{"compound": "Al5Ni4Rh", "space_group": "P4/mmm, No. 123", "method": "MACE-MPA-0 (machine-learned potential)", "shear modulus (Hill average) [GPa]": 78.19, "Young's modulus (Hill average) [GPa]": 204.4, "elastic constant C11 [GPa]": 236.1, "elastic constant C12 [GPa]": 148.3, "elastic constant C13 [GPa]": 145.4, "elastic constant C33 [GPa]": 239.4}
{"compound": "Cd6SSe5", "space_group": "P31m, No. 157", "method": "SevenNet-0 (machine-learned potential)", "shear modulus (Hill average) [GPa]": 13.13, "Young's modulus (Hill average) [GPa]": 35.93, "elastic constant C11 [GPa]": 64.09, "elastic constant C12 [GPa]": 39.55, "elastic constant C13 [GPa]": 32.95, "elastic constant C33 [GPa]": 70.45}
{"compound": "V2TiBaO8", "space_group": "P-3m1, No. 164", "method": "SevenNet-0 (machine-learned potential)", "shear modulus (Hill average) [GPa]": 22.71, "Young's modulus (Hill average) [GPa]": 60.62, "elastic constant C11 [GPa]": 116.6, "elastic constant C12 [GPa]": 67.44, "elastic constant C13 [GPa]": 32.60, "elastic constant C33 [GPa]": 77.87}
{"compound": "ordered Mg0.4Cd0.6S0.2Se0.8", "space_group": "R3m, No. 160", "method": "PET-MAD-S 1.6 (machine-learned potential)", "shear modulus (Hill average) [GPa]": 16.80, "Young's modulus (Hill average) [GPa]": 45.35, "elastic constant C11 [GPa]": 77.17, "elastic constant C12 [GPa]": 38.64, "elastic constant C13 [GPa]": 34.35, "elastic constant C33 [GPa]": 83.88}
{"compound": "Ru4Fe2Ti3Si3", "space_group": "Imm2, No. 44", "method": "vdW-DF2", "shear modulus (Hill average) [GPa]": 106.4, "Young's modulus (Hill average) [GPa]": 271.3, "highest zone-centre vibration of the computed cell [cm⁻¹]": 339.6, "energy of mixing from TiFe2Si and TiRu2Si in the Fm-3m structure [meV/atom]": 29.52, "Poisson's ratio (Hill average)": 0.274, "longitudinal speed of sound in a polycrystal [km/s]": 6.737}
{"compound": "ordered Ga0.875Al0.125P0.5As0.5", "space_group": "R3m, No. 160", "method": "PET-OMat-S (machine-learned potential)", "shear modulus (Hill average) [GPa]": 42.67, "Young's modulus (Hill average) [GPa]": 105.6, "elastic constant C11 [GPa]": 130.2, "elastic constant C12 [GPa]": 39.00, "elastic constant C13 [GPa]": 30.59, "elastic constant C33 [GPa]": 141.9}
{"compound": "ordered In0.8Ga0.2N", "space_group": "Imm2, No. 44", "method": "DFT (PBEsol)", "shear modulus (Hill average) [GPa]": 59.80, "Young's modulus (Hill average) [GPa]": 157.4, "Poisson's ratio (Hill average)": 0.317, "Vickers hardness (empirical estimate) [GPa]": 9.029, "longitudinal speed of sound in a polycrystal [km/s]": 5.716, "transverse speed of sound in a polycrystal [km/s]": 2.962}
{"compound": "ZnCs2Cl4F", "space_group": "P4/mmm, No. 123", "method": "SevenNet-l3i5 (machine-learned potential)", "shear modulus (Hill average) [GPa]": 7.41, "Young's modulus (Hill average) [GPa]": 18.99, "elastic constant C11 [GPa]": 19.30, "elastic constant C12 [GPa]": 8.03, "elastic constant C13 [GPa]": 12.88, "elastic constant C33 [GPa]": 30.67}